Simulation summary

r²SCAN+rVV10 gives the reaction Se-Se + H2S → Se-SH + H-Se of one molecule with one Se-Se bond in a-GeSe2 (at one 2.34 Å bond picked for a low transition state, with the attacked Se bonded to 1 Se and 1 Ge, and the leaving Se to 1 Se and 1 Ge at an angle of 102° to the bond, in the product) (remark: a learned potential made the glass) an internuclear distance r(Se–Se), attacked atom to leaving atom of 3.37 Å, a distance from the molecule-derived S to the attacked Se site of 2.18 Å, a r(S_mol···H_transferred) of 4.10 Å and a Se···H distance (leaving atom to transferred atom) of 1.50 Å.
RPBE//rev-vdW-DF2 gives the reaction 1/3 [CuI]3(g) + BH3(g) → Cu(s) + BH2I(g) + 1/2 H2(g) (remark: this method missed its lab check, putting depositions too far uphill) a reaction energy without zero-point or thermal corrections of -0.30 eV, a Gibbs free energy change at 200 °C for gaseous reactants and products each at 1 bar of -0.36 eV, a Gibbs free energy change at 300 °C for gaseous reactants and products each at 1 bar of -0.37 eV and a Gibbs free energy change at 400 °C for gaseous reactants and products each at 1 bar of -0.38 eV.
HISS predicts that a Si vacancy near the interface of nitrided SiO2 on the polar faces of 4H-SiC (1.3 Å into the 4H-SiC from interface 2, the C face, (000-1), of 4H-SiC against nitrided SiO2, at a site bonded to 2 C + 2 N) (remark: one site in one model; includes a wider rearrangement of the stack; the same calculation in HSE06 missed its lab check) has a (0/-1) charge transition level above the VBM of 4H-SiC of 2.45 eV, a (-1/-2) charge transition level above the VBM of 4H-SiC of 3.47 eV and a (-2/-3) charge transition level above the VBM of 4H-SiC of 3.67 eV.
r²SCAN + transition-state theory predicts that vacant O site in amorphous InGaZnO4 (270 K/ps quench) (168-atom sample no. 2) (remark: a learned potential made the glass; not checked against measurements; corrected for the glass's own relaxation) has a log10 of the defect diffusivity in cm²/s, charge +2, 100 °C of -18.3, a log10 of the defect diffusivity in cm²/s, charge +2, 200 °C of -14.5 and a log10 of the defect diffusivity in cm²/s, charge +2, 300 °C of -12.1.
RPBE on r²SCAN geometries predicts that Zn migration by the vacancy mechanism in Nb2N [P-31m] (on Nb's site, paired with a vacancy of Nb) (remark: not checked against measurements; activation energies built on it missed their lab check) has an in-plane migration barrier, (001) plane of 2.93 eV, an upper bound on the migration barrier for three-dimensional diffusion of 3.27 eV and a maximum saddle-point energy of the dopant-moving jumps, with the lowest dopant–vacancy pair as zero of 0.44 eV.
r2SCAN gives Al0.75Sc0.25N (wurtzite, anion-site occupancy: C 2.08%, O 2.08%) (stress-free, one quasi-random Al36Sc12CN46O cell, uniform polarization reversal through the layered hexagonal structure) (remark: not checked against measurements) a polarisation switching barrier of 124.7 meV per formula unit, an end-point energy difference of the switching path (final minus initial) at fixed dopant arrangement of 6.2 meV per formula unit and a spontaneous polarization P_s (half the switched charge along c) of 113.5 μC cm⁻².
PBEsol gives Mn substituting for Si at the coincidence interface of tetragonal MoSi2(110) with β-Si3N4(0001) (one solute atom per 0.53 nm², matched at 3:1 surface cells, rotated by 29.9°, Si3N4 strained by 3.1% and 2.8%) (remark: the same calculation in r2SCAN missed its lab check; an idealized interface, with no sites tried inside the Si3N4; the fracture surfaces are metastable) a free-surface minus interface segregation energy per solute atom (Rice-Wang, negative = embrittling), with the solute on the MoSi2 fracture surface of -0.03 eV.
r²SCAN ΔSCF on r²SCAN+rVV10 geometries predicts that a C atom (bonded to 3 H and C; one of 2 alike) of intact adsorbed iPrOH on bare Al(111) (coverage 0.91 per nm²) (remark: its lab check passed, but had no case like this; the hole is probably overscreened in this small cell; a charge-transfer final state, so the main line may lie higher) has a C 1s binding energy (referenced to the Fermi level, calibrated to one measured line) of 286.27 eV.
r²SCAN-D4//ωB97X-D3(BJ) predicts that the reactant complex of the gas-phase ligand exchange ZrH2Cl2 + SiH4 → ZrH3Cl + SiH3Cl (singlet) (remark: not checked against measurements) has an enthalpy at 298 K with respect to the infinitely separated reactants of -41.6 kJ/mol.
r²SCAN on r²SCAN+rVV10 geometries gives the reaction Si-O + NH3 → Si-NH2 + H-O of one molecule with one Si-O bond in amorphous Hf2Si2O5N2 (at one 1.61 Å bond picked for a low product, with the attacked Si bonded to 3 O and 1 N, and the leaving O to 1 Si and 1 Hf at an angle of 97° to the bond) (remark: barely checked against measurements; a learned potential made the glass; other bonds change too; probably about 0.2 eV too low, to judge by coupled cluster on molecules; the search is unsure in glasses with a metal; the highest of 2 saddles; includes the molecule's move from another atom, where it may react more easily) an activation energy E_a from the lowest-energy pre-reaction state at the bond of 1.42 eV.
r²SCAN+rVV10//rev-vdW-DF2 predicts that Rh(acac)(CO)2 adsorbed on Rh(111) precovered with 15.9 Zn per nm² (1.57 nm² cell, acac: acetylacetonate) (remark: the same calculation in rev-vdW-DF2 missed its lab check on clean surfaces; the slab's lower magnetic state isn't used; it binds differently on the clean surface) has a ΔΔE_ads vs. clean surface (positive = weaker binding) of 2.81 eV.
r2SCAN gives an O atom (bonded to 1 In and 3 Zn; 2.60 Å from the defect) at an O vacancy holding two H (charge 0; as two H on metals; the missing O was bonded to 1 In and 3 Zn; nearest metals Zn at 1.8 Å, In at 1.8 Å, Zn at 2.2 Å, Zn at 2.7 Å and In at 3.2 Å) in amorphous In-Zn oxide (In:Zn = 1:2) (remark: not checked against measurements; a learned potential made the glass; with the core hole its sign may differ) an initial-state chemical shift of the O 1s binding energy from its mean in the defect-free film of 0.02 eV and an O 1s binding energy shift in the initial-state approximation, relative to the same atom without the defect of 0.07 eV.
harmonic transition-state theory on optB88-vdW//rev-vdW-DF2 gives Al(acac)Cl2* → AlCl2* + acac* (acac = acetylacetonate) over the Al termination of NiAl(100) (acac: acetylacetonate) (remark: the same calculation in rev-vdW-DF2 missed its lab check on barriers; DFT didn't follow the whole path) a lg(k_rev/s⁻¹) at 300 °C, site-normalised, unit coverages of 9.1 and a base-10 logarithm of the reactive sticking coefficient at 300 °C of 0.0.
transition-state theory on r²SCAN+rVV10 predicts that the reaction NH3 → NH2* + H* (dissociative adsorption) on pristine W(110) surface (1.13 nm² cell) (remark: this method missed its lab check on barriers) has a log10[k(100 °C)/s⁻¹], starting from the adsorbed state of 2.8, a log10[k(200 °C)/s⁻¹], starting from the adsorbed state of 4.7, a log10[k(300 °C)/s⁻¹], starting from the adsorbed state of 6.0 and a log10[k(400 °C)/s⁻¹], starting from the adsorbed state of 6.9.
HSE06 on r²SCAN+rVV10 geometries gives ZrO2 (polar orthorhombic, No. 29) doped with Sc and Mo on 12.5% and 6.25% of the cation sites respectively (stress-free, one quasi-random Zr26Sc4Mo2O64 cell, uniform polarization reversal through the tetragonal structure) (remark: not checked against measurements) a polarisation switching barrier of 14.0 meV per formula unit.
RPBE on r²SCAN geometries gives vacancy-mediated migration of Co in tetragonal Al3Nb [#139] (on Al's site, paired with a vacancy of Al) (remark: not checked against measurements) a binding energy of the solute–vacancy pair (positive values mean binding) of -0.10 eV.